Computed values

r2SCAN+U predicts that monoclinic Co3Ge2LiO8 in C2/c has an E_form of -1.67 eV per atom.
Experiment gives Fe2O5Sr2 (Ima2) a formation enthalpy of -509.6 kcal/mol (298 K). r2SCAN+U+rVV10 gives brownmillerite Fe2O5Sr2 in Ima2 an E_form of -2.42 eV per atom.